CCSD(T)//ωB97X-D3(BJ) run on the gas-phase dissociative electron attachment e⁻ + NbF2Cl3 → NbFCl3 + F⁻ (remark: not checked against measurements; some of this molecule's thresholds have a large triples correction) finished: E_th (thermochemical, 0 K) = 1.44 eV
HSE06-D3(BJ)//r²SCAN+rVV10 run on Ge(111):H (1 H per top Ge), etch step (*Ge)SiHCl2 + HCl(g) → *GeH + SiHCl3(g) (HCl breaking the last Si-Ge back bond), 1.25 nm² surface cell (remark: its k-points omit Γ, so the gap may be too wide) finished: calculated E_gap (thin slab, incl. surface states, before reaction) = 1.82 eV, highest occupied level of the slab relative to the vacuum level before reaction = -5.11 eV, E_LUMO (slab, before reaction, vs. vacuum) = -3.29 eV, calculated thin-slab bandgap (transition state, surface states included) = 1.81 eV, calculated gap between the highest occupied and lowest unoccupied levels of the thin slab, surface states included, after the step and loss of any gaseous product = 1.82 eV, highest occupied energy level of the slab relative to vacuum after the reaction step and removal of any gaseous product = -4.87 eV
DLPNO-CCSD(T)/CBS//B3LYP-D4 plus ωB97M-V/SMD solvation run on the aqueous cleavage of the Si-Sb bond of SiF3-SbH2 (a cluster model of antimony-doped silicon) by water, 3 further explicit waters, in pure water, associative path (remark: this method missed its lab check) finished: Δ‡G at 25 °C (greatest increase from the reactants or any preceding local minimum) = 62.9 kJ mol⁻¹, log10 of the pseudo-first-order Eyring rate constant per bond in s⁻¹ at 25 °C in pure water = 1.8
r²SCAN ΔSCF run on indium gallium oxide (amorphous, 2 In per 1 Ga), O atom (of a hydroxyl; neighbours In at 2.10 Å (which has 6 O), In at 2.12 Å (6 O); H at 0.982 Å; 0.98 Å from the defect) at interstitial H (charge +1; as a hydroxyl; nearest metals In at 2.5 Å, In at 2.5 Å, In at 2.6 Å, In at 2.9 Å and Ga at 3.0 Å) (remark: a learned potential made the glass; without the cell's charged background, about 0.2 eV higher per unit of positive charge) finished: core-electron binding energy shift ΔCEBE of O 1s from the O mean in the defect-free film = 0.90 eV
PBEsol on r²SCAN geometries run on TiSi2 in Cmcm, No. 63, tin dopant on a titanium site, element-rich limits at μ_i = μ_i(pure element) or where a vacancy formation energy reaches zero, other compounds neglected (remark: not checked against measurements) finished: Sn impurity formation energy in the Ti-rich limit, referenced to bulk Sn = 6.13 eV, Sn impurity formation energy in the Si-rich limit, referenced to bulk Sn = 4.11 eV
HISS + one-dimensional multiphonon theory with HSE06 coupling run on bixbyite In2O3 in Ia-3, No. 206, molybdenum dopant on an indium site neighboring an indium-site vacancy, on In bonded to 6 O at 2.18 Å on average and In bonded to 6 O at 2.19 Å on average, magnetization 1 μB per cell at charge +1 and 0 μB per cell at charge 0 (remark: one charge is never the lowest (negative U); the host also self-traps holes; from an extrapolated curve; such values missed their lab check badly, and real capture can be far faster) finished: hole capture cross section by direct multiphonon emission at 300 K for the defect in charge state 0 = 3.8e-15 cm²
r²SCAN+rVV10 run on adsorbate-free α-Al2O3(0001), gain peak (mostly the antisymmetric deformation of CH3 bonded to Si; the 3rd highest in wavenumber of 3 such) in the infrared difference spectrum (after less before, reacting groups only, field normal to the surface, 20 cm-1 line width) of the step SiMe3Cl → SiMe3* + Cl*, cell area 1.4 nm² (remark: such values missed their lab check in r2SCAN+rVV10; other bonds also changed, which the equation doesn't show; the product may have lower forms) finished: band position (harmonic approximation) = 1425 cm-1
transition-state theory on ωB97M-V//r²SCAN+rVV10 run on hydroxylated hexagonal La2O3(0001) surface with 10.0 OH/nm², reaction O-H* + O-Zr(NEtMe)3* → (O)2Zr(NEtMe)2* + HNEtMe (later ligand exchange; following O-H* + Zr(NEtMe)4 → O-Zr(NEtMe)3* + HNEtMe; the grafted Zr is bonded to one O and one OH of the surface), 1.20 nm² surface cell (remark: r2SCAN+rVV10 missed its lab check on barriers) finished: log10(k/s⁻¹) at 100 °C = 10.3, log10(k/s⁻¹) at 200 °C = 10.8, log10(k/s⁻¹) at 300 °C = 11.2, log10(k/s⁻¹) at 400 °C = 11.4
rev-vdW-DF2 run on adsorbed HCOO on Ru(0001) with preadsorbed PF3 at 2.9 per nm², surface cell area 1.02 nm² finished: q_Bader(ads) = -0.56 e, change in surface work function after adsorption = -0.29 eV, largest harmonic frequency of the adsorbed species = 2973 cm-1
B3LYP-D4/C-PCM run on the aqueous cleavage of the Si-N bond of SiF3-NHSiH3 (a cluster model of silicon nitride) by water, no further explicit waters, etchant at 1 mol/L, associative path (remark: this method missed its lab check; ωB97M-V's Si-N barriers are far below those from measured etch rates) finished: Gibbs free energy at 25 °C of the upper point relative to the lower point (points taken from the ωB97M-V barrier) = 110.0 kJ mol⁻¹
binary-encounter-Bethe (BEB) theory on G0W0 levels//ωB97X-D3(BJ) run on gaseous Te(NH2)(NHtBu), name: amido(tert-butylamido)tellurium (remark: not checked against measurements) finished: total ionization cross section at an incident electron energy of 8 eV = 0.0280 Å², total ionization cross section at an incident electron energy of 10 eV = 0.892 Å², total ionization cross section at an incident electron energy of 12 eV = 2.09 Å², total ionization cross section at an incident electron energy of 15 eV = 4.70 Å², total ionization cross section at an incident electron energy of 20 eV = 9.75 Å², total ionization cross section at an incident electron energy of 30 eV = 16.7 Å²
r²SCAN molecular dynamics run on rearranged form of amorphous Si3N4 with F and NH, one impact of a neutral 50 eV Ar atom, incident at 75° from the normal, on a line that passes 0.80 Å from H 0.7 Å above the top and 1.53 Å from N at the top, slab at 0 K, depths below the host's highest atom, negative above it (remark: one trajectory, not a mean; a learned potential made the glass) finished: ΔPE at 118.4 fs = 9.55 eV, ΔPE at 279.3 fs = 8.76 eV